## ZrAgKTe3 [Cmcm, orthorhombic]
DFT (r2SCAN) results
net magnetic moment: 0.0 μB per atom

## InCu4Mn [P63mc, hexagonal]
DFT (r2SCAN) results
net magnetic moment: 0.7 μB per atom